First-principles data

[PBE0] rutile germanium dioxide, Hᵢ–N_O complex: (1+/0) level relative to the valence band maximum = 0.78 eV
[r2SCAN meta-GGA] CsCl-type SmTl, (111) facet, terminated by half a layer of Tl, with Sm beneath: surface energy σ = 0.93 J/m^2
[r2SCAN meta-GGA] LaRu₂As₂ (I4/mmm), Cu in dilute solid solution (remark: it replaces Ru; with a chemical potential of 0.0 eV for the replaced atom): dissolution energy from the elemental solute = 1.06 eV
[r2SCAN meta-GGA] scheelite-type potassium perrhenate, (101) facet, K-terminated, with O beneath: surface energy σ = 0.23 J/m^2
[HSE06 hybrid DFT] CaAs₂O₆ (P3̄1m), (0001) facet, terminated by half a layer of Ca, with 3 O beneath, from the bulk band edges: conduction band minimum below the vacuum level = 0.00 eV
[r2SCAN with HSE06 band edges] strontium pyrovanadate (C2/m), Si_V center (remark: further charges may be stable): number of unpaired electrons in the 0 charge state = 1, number of unpaired electrons in the -1 charge state = 0.00
[r2SCAN meta-GGA] Ba₂SrWO₆ (I4/m), (101) facet, terminated by half a layer of Sr, with O beneath: shift of the outer Sr atoms toward the vacuum, relative to the slab midplane = -0.16 Å
[HSE06 hybrid DFT] β-gallium oxide (C2/m), Gaᵢ–Mg_Ga complex: binding energy Eb for Mg_Ga[1-] + Gaᵢ[3+] → (Mg_Ga–Gaᵢ)[2+] (isolated defects minus complex) = 1.66 eV, binding energy Eb for Mg_Ga[1-] + Gaᵢ[1+] → (Mg_Ga–Gaᵢ)[0] (isolated defects minus complex) = 0.47 eV
[DD-RSH-CAM] strontium magnesium molybdate (I4/m), V_Mo center (remark: further charges may be stable): (4+/3+) level relative to the valence band maximum = 1.67 eV, (4+/3+) level's depth below the conduction band minimum = 2.96 eV, (3+/2+) level relative to the valence band maximum = 1.75 eV, (3+/2+) level's depth below the conduction band minimum = 2.88 eV, (2+/2-) level relative to the valence band maximum = 2.92 eV, (2+/2-) level's depth below the conduction band minimum = 1.72 eV
[HSE06 hybrid DFT] Ba₂GeTe₂Se₂ (P2₁/m), F_Te center, 2e site (0.61, 0.25, 0.91): (1+/1-) level relative to the valence band maximum = 0.86 eV, (1+/1-) level's depth below the conduction band minimum = 0.69 eV
[HSE06 hybrid DFT] BaMg2P2 (I4/mmm), (101) surface, ending in P over Mg, from the bulk band edges: IP = 5.22 eV
[r2SCAN meta-GGA] D023 MnPd₃, paired Mn-on-Pd and Pd-on-Mn antisites, charge: 0: formation energy of a close antisite pair = 0.31 eV